Nb$_4$PdCo$_2$Se$_{12}$ (No. 12) by r2SCAN+rVV10 → shortest interlayer contact distance d$_{min}$ 3.44 angstrom
ZrSe$_5$ (No. 63) by r2SCAN+rVV10 → shortest interlayer contact distance d$_{min}$ 3.94 angstrom